Computed values

monoclinic HfO2, space group P21/c, in-plane cell vectors of the polar phase's (101) plane scaled by -1% biaxial strain, own orientation of lowest energy
functional: r2SCAN
remark: not checked against measurements; the monoclinic phase is strongly distorted
film energy relative to the polar orthorhombic phase (Pca2_1) film: 29.7 meV per formula unit

ZrO2 with the monoclinic P21/c structure and 6.25% cationic substitution by Ge, in-plane cell vectors of the polar phase's (001) plane scaled by 0% biaxial strain, own orientation of lowest energy, one special quasi-random Zr30Ge2O64 cell
functional: r²SCAN+rVV10
remark: not checked against measurements
film energy relative to the polar orthorhombic phase (Pca2_1) film: -10.5 meV per formula unit

antipolar orthorhombic (Pbca) ZrO2 doped with 6.25 cat.% Gd, charge-compensated by oxygen vacancies on 1.56% of the O sites, in-plane cell vectors of the polar phase's (111) plane scaled by -2% biaxial strain, own orientation of lowest energy, one special quasi-random Zr30Gd2O63 cell
functional: HSE06 on r²SCAN+rVV10 geometries
remark: not checked against measurements; the polar phase is strongly distorted
film energy relative to the polar orthorhombic phase (Pca2_1) film: 4.1 meV per formula unit

Pca2₁ Hf0.5Zr0.5O2 with 6.25% Sc on cation sites, compensated by vacancies on 1.56% of O sites, in-plane cell vectors of the polar phase's (111) plane scaled by +2% biaxial strain, own orientation of lowest energy, one special quasi-random Hf15Zr15Sc2O63 cell
functional: LDA
remark: not checked against measurements
film energy relative to the polar orthorhombic phase (Pca2_1) film: 0.0 meV per formula unit